First-principles data

compound, symmetry, case, functional, remark, energy per atom referenced to the P-62m structure [meV/atom]
KS, "P63/mmc, no. 194", initially NiAs-type, PET-OMAD-S (machine-learned potential), -, 580.8
InCa2, "Cmc21, no. 36", -, PBEsol, -, 98.71
YNiIn, C2/m, -, LDA, doubtful: it includes the strain energy of another functional's geometry, 32.03